Compound, Case, Method, Remark, Result
substitutional As at a site 5.2 Å below the Mo(111) surface, -, BEEF-vdW on rescaled rev-vdW-DF2 geometries, the same calculation in rev-vdW-DF2 missed its lab check on pure metals, "substitution energy (As taken from gaseous AsH3 minus 3/2 H2, Mo returned to solid Mo) 0.01 eV"
single F-for-Mo substitution 4.6 Å deep in the Mo/Si-terminated (110) slab of tetragonal MoSi2, F moves off-site on relaxation, r²SCAN+rVV10 on rescaled rev-vdW-DF2 geometries, the same calculation in rev-vdW-DF2 missed its lab check on pure metals, "substitution energy (F taken from gaseous HF minus ½ H2, Mo returned to solid Mo) 4.68 eV"
C in place of one Rh atom 4.0 Å below the Rh(110) surface, C relaxes off the site, r²SCAN+rVV10 on rescaled rev-vdW-DF2 geometries, the same calculation in rev-vdW-DF2 missed its lab check on pure metals, "substitution energy (C taken from gaseous CH4 minus 2 H2, Rh returned to solid Rh) 3.57 eV; segregation energy (from the like site 5.2 Å deep, negative if this site is favored) 0.05 eV"
As in place of one Si atom 4.6 Å below the Si/Ti-terminated C54-TiSi2(131) surface, axes a < b < c, RPBE on rescaled rev-vdW-DF2 geometries, the same calculation in rev-vdW-DF2 missed its lab check on pure metals, "substitution energy (As taken from gaseous AsH3 minus 3/2 H2, Si returned to solid Si) -0.33 eV"